1. 10H-SiC (space group P3m1), interstitial Na: the study of a defect (r2SCAN, against HSE06's band edges) defect formation energy E_f (EF at midgap, most favorable chemical potentials) 5.28 eV, interstitial formation energy at mid-gap (elemental reference) 5.28 eV